Simulation summary

[PBEsol+DMFT] LiNbTe2 [P63/mmc]: largest lasting moment of a d shell in the paramagnet = 0.000 μB, largest instantaneous moment of a d shell = 1.757 μB
[HSE] TiMo8 [I4/mmm, no. 139]: volume = 15 Å³/atom